Computed values

Calculations on VW₂Si₆ [C222] with PET-OMAD-S (machine-learned potential) yield a bulk modulus of 203 GPa. With DFT (PBEsol), we obtain for Fe4CoPt2Ni [P4mm] a bulk modulus of 223 GPa. With PET-OMat-S (machine-learned potential), we obtain for BaZnTiSe₄ [P4/nbm] a bulk modulus of 24 GPa. Calculations on Hf5ZrB3N2 [P1] with PET-OMat-S (machine-learned potential) yield a bulk modulus of 175 GPa. With PET-OMat-S (machine-learned potential), we obtain for HfTi3C4 [Cmce] a bulk modulus of 219 GPa. Calculations on Ti₈Si₂C₃N [Cm] with PET-OMAD-S (machine-learned potential) yield a bulk modulus of 179 GPa. With PET-OMAD-S (machine-learned potential), we obtain for Ti₈In₂C₃N₃ [P3̄m1] a bulk modulus of 172 GPa. Calculations on Pd2Au2AgCu2 [C2/m] with EAM (force field) yield a bulk modulus of 153 GPa. With DFT (PBEsol), we obtain for Pb₂Bi₂AsPO₁₀ [P1] a bulk modulus of 38 GPa. With SevenNet-0 (machine-learned potential), we obtain for Rh₃BSn [P4/mbm] a bulk modulus of 172 GPa. With DFT (PBEsol), we obtain for Ca₂ZnNSb [P4/mmm] a bulk modulus of 70 GPa. Calculations on Ca₄HfNb₃N₈ [R3̄m] with HSE06 hybrid DFT yield a bulk modulus of 203 GPa. With HSE06 hybrid DFT, we obtain for Ta₄Re₂MoIr [Pmmm] a bulk modulus of 292 GPa. With HSE06 hybrid DFT, we obtain for CsRb₃Br₄F₄ [Amm2] a bulk modulus of 18 GPa. Calculations on Zr6MnSnPb [P-6] with DFT (PBEsol) yield a bulk modulus of 111 GPa. With HISS, we obtain for Mg₂Al₃B₁₀ [P6/mmm] a bulk modulus of 191 GPa.